First-principles data

Within DFT-PBEsol, the strontium silver gold antimonide Sr<sub>2</sub>AgAu<sub>4</sub>Sb<sub>3</sub> (space group P-4m2, no. 115) is found to have an E<sub>form</sub> of -0.52 eV/atom.